DFT results

DFT-r2SCAN run on titanium aluminum nitride Ti2AlN (space group P6_3/mmc, #194), Ta_Ti defect (remark: not checked against measurements) finished: defect formation energy of dissolved Ta, chemical potentials fixed by bulk Ta and bulk Ti = 0.94 eV
r2SCAN on r2SCAN+rVV10 geometries run on (0001)-oriented hexagonal La2O3 with a hydroxylated surface carrying 10.0 OH sites per nm², C atom (bonded to O and 2 C) of intact adsorbed hexafluoroacetylacetone (enol), areal coverage of 0.83 per square nanometer (remark: one of several forms of this termination; the surface is metastable, as it has a lower form; a bond of the surface opens) finished: ground-state Bader charge of C = 0.65 e
DFT (LDA) run on bilayer of GaSe-type GaInSe2 (Se-Ga-In-Se from the bottom) on ZrSe2 in AbC AbbA stacking, bottom-up stacking notation, uppercase anions, strained into a commensurate 1×1 cell (remark: not checked against measurements) finished: distance from the top atomic plane of the lower layer to the bottom atomic plane of the upper layer = 2.863 Å, ΔV (top vacuum − bottom vacuum) = -203.6 mV, interlayer shear frequency ω_S in the rigid-layer model = 18.5 1/cm, rigid-layer breathing mode frequency = 31.3 1/cm
rev-vdW-DF2 run on elementary step Ru(cymene)(chd)(ads) → Ru(cyclo[C(C(CH3)2)CHCHC(CH3)CHCH])(chd)(ads) + H(ads) on Ru(0001) at a CO precoverage of 5.7 nm⁻², 1.59 nm² cell, chd: 1,3-cyclohexadiene, cymene: p-cymene finished: transition-state C–H bond length for the bond being broken = 1.53 Å, magnitude of the TS imaginary frequency with the slab atoms held fixed = 859 1/cm, net adsorbate charge at the transition state from Bader analysis = 0.12 e, zero-point energy contribution to the forward activation barrier = -0.14 eV
DFT-r2SCAN run on zinc-blende indium phosphide (space group F-43m, #216), Mg_In–P_In pair, charge 0, C1 symmetry, local vibrational mode: the 8th highest of 12 found about its light atoms, in a phonon gap (remark: its lab check passed, but had no case like this; further local modes may be missing) finished: ²⁴Mg → ²⁶Mg isotope shift of the harmonic frequency (defect Mg atom substituted) = -1.7 1/cm
LAK on r2SCAN geometries run on a-InGaZnO (In:Ga:Zn = 10:1:1), In atom (bonded to 6 O; 3.84 Å from the defect) at an O vacancy with one H 2.7 Å away (charge -1; as H on metal; the missing O was bonded to 3 In; the metals nearest to the vacant site are Ga at 1.6 Å, In at 2.1 Å, In at 2.1 Å, In at 2.2 Å and In at 3.9 Å) (remark: such values missed their lab check, which had only other elements; a learned potential made the glass; it may ionize in a larger cell; metals trap two of the electrons, and in HSE06 such forms are almost never as stable as charge +1) finished: indium-115 quadrupolar coupling C_Q = 172 MHz
DFT-r2SCAN run on (V_O + F) complex near the SiO2/Si0.75Ge0.25(001) interface with Si0.75Ge0.25 coherently strained to Si, within non-crystalline SiO2, 5.6 Å from interface no. 1 (remark: one site in one model; not checked against measurements) finished: energy released on binding a free F atom, with the defect in charge state 0 both before and after = 4.52 eV, F binding energy E_b (free-atom reference, E_F at the Si0.75Ge0.25 VBM, positive = bound) = 5.00 eV, E_b vs. free F atom (E_F = E_v + E_g/2 in Si0.75Ge0.25, > 0 if bound) = 4.72 eV, F binding energy E_b (free-atom reference, positive if bound, E_F at the Si0.75Ge0.25 CBM) = 4.52 eV
rev-vdW-DF2 run on surface reaction SiFI3(a) → SiFI2(a) + I(a) on the Si termination of HfSi(210) (unit cell axes b < c < a) (remark: not checked against measurements; an adsorbate has partly split) finished: energy of reaction with all species adsorbed separately = -0.80 eV